LaScGe3 [P63/mmc]
functional: DFT (r2SCAN)
minimum Ge–Ge interatomic distance: 2.51 Å
shortest Sc–Ge distance: 2.74 Å
shortest La–Ge distance: 3.24 Å

LaAuAs [Cm]
functional: DFT (r2SCAN)
shortest Au–As distance: 2.55 Å
shortest La–Au distance: 3.05 Å